First-principles data

We ran DFT (PBEsol) on InMgLiO3 in Imm2 and found that its incompressibility is 133 GPa.
We ran HSE06 hybrid DFT on Ni2PtMo in I-4m2 and found that its incompressibility is 275 GPa.
We ran PET-OMat-S (machine-learned potential) on Sn2CaTe3 in P-3m1 and found that its incompressibility is 39 GPa.
We ran r2SCAN meta-GGA on Pt3RuCa2 in R-3m and found that its incompressibility is 150 GPa.
We ran r2SCAN meta-GGA on GaNiAu2 in P4/mmm and found that its incompressibility is 159 GPa.
When Al2GaBN4 in I-4 is calculated with PET-MAD-S 1.6 (machine-learned potential), the incompressibility is 225 GPa.
We ran DFT (PBEsol) on InAl3PAsSb2 in Cm and found that its incompressibility is 59 GPa.
We ran SevenNet-l3i5 (machine-learned potential) on Hg2CuTi-type CoTi2Si and found that its incompressibility is 140 GPa.